Within r2SCAN+rVV10, the reaction Ge-Ge + CH3OH → Ge-OCH3 + H-Ge of one molecule with one Ge-Ge bond in a-GeSe (at one 2.55 Å bond picked for a low transition state, with the attacked Ge bonded to 1 Se and 3 Ge, and the leaving Ge to 3 Se and 1 Ge at angles of 110°, 110° and 127° to the bond, before the molecule comes) (remark: a learned potential made the glass) is found to have a Bader charge on the attacked Ge atom of 0.31 e and an atoms-in-molecules (AIM) net charge of the leaving germanium of 0.69 e.